First-principles data

With r2SCAN+U, we obtain for rhombohedral MgNiO2 [R-3m, no. 166] a ΔHf of -2.14 eV per atom.
With r²SCAN, we obtain for Mg2MoRe2O12 [Pbcn] (no spin) a ΔHf of -2.19 eV per atom.
Calculations on tetragonal Sr2VMoO6 [P4/mmm, no. 123] with r²SCAN yield a ΔHf of -2.84 eV per atom.
Calculations on monoclinic ordered GaSe0.75S0.25 [P2/m, no. 10] with HSE06+D3 yield a ΔHf of -0.67 eV per atom.
With PBEsol, we obtain for hexagonal V2BS [P6_3/mmc, no. 194] a ΔHf of -0.83 eV per atom.
Calculations on tetragonal KGa(CN2)2 [I4/mcm, no. 140] with r²SCAN yield a ΔHf of -0.30 eV per atom.
With PBEsol, we obtain for tetragonal LuIrPt2Si [P4mm, no. 99] a ΔHf of -0.89 eV per atom.
With r2SCAN+U, we obtain for monoclinic Sr4Cu2O7 [C2/m, no. 12] a ΔHf of -2.19 eV per atom.
With r2SCAN+rVV10, we obtain for orthorhombic CsBaP [Pnma, no. 62] a ΔHf of -0.93 eV per atom.
Calculations on monoclinic Y4Zr3O12 [C2/m, no. 12] with r²SCAN yield a ΔHf of -3.75 eV per atom.
With r2SCANh, we obtain for tetragonal Ga2GeS [I-42d, no. 122] a ΔHf of -0.39 eV per atom.
With r²SCAN, we obtain for Mn9As3Te4 [I-4m2] a ΔHf of -0.47 eV per atom.
With r2SCAN+rVV10, we obtain for monoclinic ordered Cd0.5Zn0.5Sb [P2_1/c, no. 14] a ΔHf of -0.06 eV per atom.
With HSE06, we obtain for 4H-silicon carbide a ΔHf of -0.28 eV per atom. As measured, SiC (P63mc) has a formation enthalpy of -66.6 kJ/mol (4H).
With r²SCAN, we obtain for hexagonal Ba3HfSn2S9 [P6_3/mmc, no. 194] a ΔHf of -1.49 eV per atom.
With r²SCAN, we obtain for rhombohedral MnGe5Te6Se [R3m, no. 160] a ΔHf of -0.15 eV per atom.
With r²SCAN, we obtain for hexagonal Sc3Re2Ge3 [P6_3/mcm, no. 193] a ΔHf of -0.56 eV per atom.
With HSE06, we obtain for tetragonal Si2CS2 [I-4m2, no. 119] a ΔHf of -0.44 eV per atom.
With r2SCAN+rVV10, we obtain for cubic Ta4W3Sn [Im-3m, no. 229] a ΔHf of -0.03 eV per atom.
With r²SCAN, we obtain for tetragonal CuAlSi2As4 [I-4, no. 82] a ΔHf of -0.24 eV per atom.
With r²SCAN, we obtain for orthorhombic LuScAl2O6 [Pmn2_1, no. 31] a ΔHf of -3.58 eV per atom.
Calculations on tetragonal RuOsGa2Al2 [P4mm, no. 99] with r²SCAN yield a ΔHf of -0.48 eV per atom.
With r²SCAN, we obtain for orthorhombic ScHfTi [Ama2, no. 40] a ΔHf of 0.05 eV per atom.
With HSE06, we obtain for hexagonal molybdenum dinitride [P-6m2, no. 187] a ΔHf of -0.29 eV per atom.